Formula	Space group	Method	Remark	Energy relative to the Pnma structure [meV/atom]
rock salt GeS	-	LDA	doubtful: it includes the strain energy of another functional's geometry	16.98
cubic CsPbBr3	Pm-3m	PET-OMAD-S (machine-learned potential)	-	24.07